Computed values

Compound & Case & Functional & Remark & E$_{vac}$ − E$_{VBM}$ [eV] \\
\hline
CaCl$_{4}$Zn & 2D form & revPBE+D3 & - & 7.87 \\
platinum diselenide & 2D form & DFT-PBEsol & - & 5.73 \\
ClScTe & 2D form, -2% uniaxial strain along a shortest lattice vector & r2SCAN+rVV10 & - & 7.28 \\
SeTeW & 2D form & hybrid DFT (HSE06) & doubtful & 5.62 \\
MnBiSbS4 & sheet & DFT-PBE & doubtful & 5.41 \\
Bi5SbTe9 & sheet, +1% biaxial strain in its plane & DFT-PBEsol & - & 5.31 \\
Ge$_{2}$S$_{3}$Se$_{5}$Sn$_{2}$ & 2D form, -2.4% biaxial strain in its plane & DFT (LDA) & doubtful & 5.93 \\
HfSSe & 2D form, +0.8% uniaxial strain along a shortest lattice vector & DFT-PBE & - & 5.93 \\
MoSSe & sheet & DFT (LDA) & - & 5.90 \\
Bi$_{2}$GeTe$_{4}$ & 2D form & DFT (LDA) & - & 5.27 \\
GST124 & 2D form & DFT-PBEsol & doubtful & 4.56 \\
SSeSn & 2D form, -2.4% uniaxial strain along a shortest lattice vector & optB88-vdW & doubtful & 6.71 \\
W2Se3Te & sheet & DFT (r2SCAN) & doubtful & 4.96 \\
H$_{2}$MnO$_{2}$ & 2D form, +2% biaxial strain in its plane & hybrid DFT (HSE06) & - & 3.38 \\
HfO$_{2}$S$_{3}$SeZr & 2D form & HSEsol & doubtful & 5.90 \\
In8Te2Se5S & sheet & HSE06@PBE & - & 6.21 \\
CrGeTe$_{3}$ & 2D form & revPBE & - & 5.03 \\
Bi2Te2S & sheet, +4% biaxial strain in its plane & PBE+D4 & - & 5.67 \\
Bi$_{5}$SbSe$_{9}$ & 2D form & optB88-vdW & - & 6.00 \\
ordered Sn$_{0.75}$Ge$_{0.25}$S$_{2}$ & 2D form & DFT (r2SCAN) & - & 6.96 \\
ordered ZrS$_{1.5}$Se$_{0.5}$ & 2D form, on the lattice of Sn2S3Se & r2SCAN+rVV10 & - & 6.47 \\
tungsten telluride & 2D form, -0.5% biaxial strain in its plane & DFT-PBEsol & - & 4.74 \\
tungsten disulphide & 2D form, +3% uniaxial strain along a shortest lattice vector & DFT (LDA) & - & 5.82 \\
magnesia & 2D form & DFT-PBE & doubtful & 4.93 \\